Formula & Symmetry & System & Functional & Remark & Result \\
\hline
HfZrO4 & Pc & interstitial O next to interstitial O, polar orthorhombic phase, Hf and Zr in alternate (001) planes, charge 0, at a 3-fold site of O, C1 symmetry, local vibrational mode: the 2nd highest of 2, mainly a stretch of O-O & PBEsol at r2SCAN's lattice & its lab check passed, but had no case like this; the structure may be metastable in r2SCAN & harmonic wavenumber 899 cm-1 \\
a-Al$_2$O$_3$ with 7.2 surface OH sites per nm² & - & band of the Al-O stretch of OH bonded to Al (mixed with the motion of the slab's own bonds; bend of OH bonded to Al; the lower in wavenumber of 2 such; one mode per cell) at the reacting site before the step O-H* + HfCl4 → O-HfCl3* + HCl, 1.1 nm² per periodic cell & rev-vdW-DF2 & not checked against measurements; one small patch, and a learned potential made the glass; other bonds also changed, which the equation doesn't show; less sure, as it couples to atoms that were held & infrared intensity (per cell, field normal to the surface) 0.6 km/mol \\
transition state of the gas-phase protolysis Ti(N(CH3)2)2Cl2 + CH3OH → Ti(N(CH3)2)(CH3O)Cl2 + HN(CH3)2 & - & reaction path with 2S+1 = 1 & ωB97X-D3(BJ) & - & magnitude of the imaginary frequency 832 cm-1; total Hirshfeld charge on the first reactant's atoms -0.02 e \\
amorphous Ga-Zn-O with Ga:Zn = 2:1 & - & Ga atom (bonded to 4 O; to 5 O without the defect; 2.21 Å from the defect) at an O vacancy (charge +2; the missing O was bonded to 2 Ga and 1 Zn; nearest metals Ga at 1.9 Å, Ga at 2.2 Å, Zn at 2.5 Å, Ga at 3.4 Å and Ga at 3.5 Å) & r²SCAN & not checked against measurements; a learned potential made the glass; without the cell's charged background, about 0.2 eV higher per unit of positive charge; with the core hole its sign may differ & initial-state Ga 1s binding-energy shift (relative to its element's mean in the defect-free film) 0.55 eV; initial-state Ga 1s binding-energy shift (relative to the same atom without the defect) 0.50 eV \\
a-InGaZnO (In:Ga:Zn = 3:2:1) & - & O atom (bonded to 3 Ga; to 1 In and 2 Ga without the defect; 1.95 Å from the defect) at interstitial H (charge -1; as a hydroxyl; nearest metals Ga at 2.4 Å, Ga at 2.5 Å, In at 2.6 Å, In at 2.9 Å and Ga at 3.3 Å) & r²SCAN & not checked against measurements; a learned potential made the glass; metals trap two of the electrons, and in HSE06 such forms are almost never as stable as charge +1; without the cell's charged background, about 0.2 eV higher per unit of positive charge; with the core hole its sign may differ & initial-state O 1s binding-energy shift (relative to its element's mean in the defect-free film) -0.06 eV; initial-state O 1s binding-energy shift (relative to the same atom without the defect) -0.02 eV \\
bare W(110) & - & C atom (bonded to 3 H and C; one of 4 alike) of intact adsorbed SiH3(NiPr2), coverage 0.88 per nm² & r2SCAN ΔSCF on r2SCAN+rVV10 geometries & not checked against measurements; partly dissociated, with a bond stretched by over 18%; at best metastable, as a reacted form is lower; the hole is probably overscreened in this small cell & core-level C 1s binding-energy shift (relative to C bonded to 3 H and C in gaseous SiH3(NiPr2), after adding the adsorbate-free surface's work function) -0.41 eV; final-state (screening) part of the C 1s shift (relative to C bonded to 3 H and C in gaseous SiH3(NiPr2), after adding the adsorbate-free surface's work function) -1.19 eV \\
wurtzite-type AlN with beryllium substituted on 4.17% and titanium on 4.17% of the cation sites & - & zero pressure, one Al$_{44}$Be$_2$Ti$_2$N$_{48}$ SQS & LDA & the same calculation in r2SCAN+rVV10 missed its lab check & optical permittivity perpendicular to c 4.66; optical permittivity along c 4.95 \\
ZrB$_2$ & P6/mmm & vacancy-mediated migration of Cd, occupying the Zr lattice site, associated with a missing Zr atom & r²SCAN & - & Bader charge of Cd (in the lowest state) 0.71 e; magnetic moment of Cd (in the lowest state) 0 μB; relaxation volume (in the lowest state) -1.5 Å³; shortest Cd-B distance (in the lowest state) 2.47 Å; shortest Cd-Zr distance (in the lowest state) 3.03 Å \\
the gas-phase ligand exchange Pt(CH3)2(cod) + Zn(C2H5)2 → Pt(C2H5)(CH3)(cod) + Zn(C2H5)(CH3) & - & cod: 1,5-cyclooctadiene & ωB97X-D3(BJ) & - & reaction entropy at 298 K and 1 bar 0.6 J/(mol K); zero-point contribution to the reaction enthalpy -0.2 kJ/mol \\
c-Si (Fd-3m) at a substitutional Cd doping level of 7.7×10²⁰ cm⁻³ (atomic fraction 1.56%) & - & non-SOC calculation, ordered array of neutral impurities, host at its undoped r2SCAN lattice constants & HSE06 on r2SCAN geometries & not checked against measurements; its carriers are neither clearly free nor bound; the valence band edge is ill-defined & calculated mean energy of the majority-spin impurity band in the gap (above the valence band edge) 0.05 eV; calculated bottom of the majority-spin impurity band in the gap (above the valence band edge) -0.21 eV; calculated top of the majority-spin impurity band in the gap (above the valence band edge) 0.27 eV; filling of the majority-spin impurity band in the gap 100 %; share on Cd of the majority-spin impurity band in the gap 13 %; share on Cd's neighbors of the majority-spin impurity band in the gap 24 % \\
amorphous Ga-Zn-O with Ga:Zn = 1:1 & - & O atom (bonded to 3 Ga; 2.56 Å from the defect) at interstitial H (charge -1; as a hydroxyl; nearest metals Zn at 2.5 Å, Ga at 2.6 Å, Ga at 2.6 Å, Zn at 2.7 Å and Zn at 2.9 Å) & r²SCAN & such values missed their lab check; a learned potential made the glass; metals trap two of the electrons & quadrupole coupling C_Q of ¹⁷O 6.15 MHz; field-gradient asymmetry η 0.38 \\
amorphous In-Zn oxide (In:Zn = 2:1) & - & O atom (bonded to 3 In and 1 Zn; 3.44 Å from the defect) at interstitial H (charge -1; as a hydroxyl; nearest metals In at 2.5 Å, Zn at 2.5 Å, In at 2.6 Å, In at 2.7 Å and In at 3.0 Å) & r²SCAN & not checked against measurements; a learned potential made the glass; it may ionize in a larger cell; metals trap two of the electrons, and in HSE06 such forms are almost never as stable as charge +1; without the cell's charged background, about 0.2 eV higher per unit of positive charge; with the core hole its sign may differ & initial-state O 1s binding-energy shift (relative to its element's mean in the defect-free film) 0.32 eV; initial-state O 1s binding-energy shift (relative to the same atom without the defect) -0.17 eV \\
GaN(10$\bar{1}$0), initially unterminated, after 4.1 N/nm² were exchanged for 3 F each & - & 0.99 nm² slab cell & r2SCAN+rVV10 & - & number of broken back bonds in the cell 0 \\
HfO$_2$(001) (monoclinic, aminated, 3.8 bridging NH$_2$ + 3.8 bridging OH per nm²) & - & surface O atom (bonded to 2 Hf, and to B of the adsorbate; 0.2 Å below the adsorbate-free surface's top heavy atom) beside intact adsorbed BCl3, adsorbed at an areal density of 0.95/nm² & PBEsol ΔSCF on r2SCAN+rVV10 geometries & its lab check passed, but had no case like this; the surface is metastable, as it has a lower form & core-level O 1s binding energy (from the vacuum level of the adsorbate-free surface, calibrated to one measured line) 535.80 eV; core-level O 1s binding-energy shift (relative to the substrate's own line) 0.99 eV \\
hydroxylated monoclinic ZrO2(-111), with 4.5 bridging OH per nm² & - & reaction O-Zr(NEt2)3* + H2O → O-Zr(NEt2)2(OH)* + HNEt2 (co-reactant's ligand exchange; following O-H* + Zr(NEt2)4 → O-Zr(NEt2)3* + HNEt2; the grafted Zr is bonded to two O of the surface), 1.33 nm² cell & rev-vdW-DF2//r2SCAN+rVV10 & r2SCAN+rVV10 missed its lab check on barriers; the barrier may be largely the molecule's release from another site & activation barrier (from the adsorbed state) 1.24 eV; transition-state energy (relative to the separated reactants) 0.09 eV \\
AlN(0001), with three F for every four top Al atoms & - & surface F atom (bonded to Al; level with the adsorbate-free surface's top heavy atom; one of 2 alike) beside reacted SiH2Cl2 (split into ClH2Si (on Al and F) and Cl (on Al)), coverage 1.00 per nm² & PBEsol ΔSCF on r2SCAN+rVV10 geometries & its lab check passed, but had no case like this; the slab has an unscreened polarization field; the slab's own field lowers the top's lines by roughly 0.55 eV against the substrate's; other products may be lower & core-level F 1s binding energy (from the vacuum level of the adsorbate-free surface, calibrated to one measured line) 690.14 eV \\